With DFT (r2SCAN), we obtain for InRhYb [Pnma] a number of electrons in occupied 5d states per Yb atom of 1.8, a mean energy of the filled ytterbium 5d states measured from the Fermi level of -2.83 eV, a number of electrons in occupied 4f states per Yb atom of 13.7, a mean energy of the filled ytterbium 4f states measured from the Fermi level of -0.31 eV, a number of electrons in occupied 4d states per Rh atom of 8.5 and a mean energy of the filled rhodium 4d states measured from the Fermi level of -2.13 eV.

With DFT (r2SCAN), we obtain for ZnAu₁₄Cr [Amm2] a ρ × λ (worst axis) of 18.0 ×10⁻¹⁶ Ω m² and a spin polarisation of the current of -14 %.

With DFT (r2SCAN), we obtain for Pt₄Sc₄Y₃ [Immm] (remark: metallic, and in good metals electrons carry most of the heat) a ratio of bulk modulus to shear modulus of 4.75, a longitudinal acoustic velocity of 3.89 km/s, a S-wave velocity VS of 1.58 km/s, a Debye-averaged speed of sound of 1.79 km/s, a Debye temperature θD of 190 K and a minimum lattice thermal conductivity of 0.50 W m⁻¹ K⁻¹.

Calculations on La2Pt4In5 [Fmmm] with DFT (r2SCAN) yield a spectral reflectance R(λ) at 450 nm of 45 %, a spectral reflectance R(λ) at 550 nm of 47 %, a spectral reflectance R(λ) at 633 nm of 54 % and a spectral reflectance R(λ) at 650 nm of 54 %.

With DFT (r2SCAN), we obtain for Na₂SnSiO₇C [P2₁/m] a hole eff. mass (13° from bc-plane normal) of 30 mₑ and a hole mass along the b-axis of 48 mₑ.

Calculations on Ni₃TaTi [C2/m] with DFT (r2SCAN) yield a DOS at the Fermi level (SOC included) of 0.55 per eV per atom and a cohesive energy with SOC of 5.49 eV per atom.

Calculations on AlGa₄Fe [I4/mcm] with DFT (r2SCAN) yield a theoretical bandgap of 0.00 eV.

Calculations on AlZn₃Cu₄Y₂ [P-4m2] with DFT (r2SCAN) yield a L* of 86, an a* of -1, a CIE b* of 25 and a C* value in CIELAB color space of 25.

Calculations on RuLa₆Te₅ [C2/m] with r2SCAN+rVV10 yield a magnetization M of 0.00 μB/atom.

Calculations on Ti₂ZrTe₆ [P-31m] with hybrid DFT (HSE06) yield a theoretical band gap with SOC of 0.00 eV.

Calculations on GaPtYLa [Amm2] with DFT (r2SCAN) yield a L* of 76, an a* of 1, a CIE b* of 13 and a C* value in CIELAB color space of 13.

Calculations on SnTaFe₂ [Fm-3m] with DFT (r2SCAN) yield a magnetization M of 0.00 μB/atom.